First-principles data

## rhombohedral graphite (C) (space group R-3m), P substitutional, under -0.75% of biaxial strain in the (0001) plane, 1 in 32
rev-vdW-DF2 results
a: 2.447 Å
c-axis lattice parameter: 10.79 Å
average of the 3 shortest interatomic distances from the doping site: 1.698 Å
relative change in volume per atom: 8.945 %

## GeSi2C2Sn (space group I-4m2), (100) surface plane, 6.9 Å film
MACE-MPA-0 (machine-learned potential) results
surface energy γ: 1.06 J m⁻²

## WMoSSe3 (space group Pmn21)
PBE+D3(BJ) results
remark: without LO-TO splitting
highest optical phonon frequency at Γ: 399 1/cm

## CaMgCo4O8 (space group Amm2)
PW91 results
remark: doubtful
directional harmonic mean hole mass ⟨1/mh*⟩⁻¹: 4.173 m0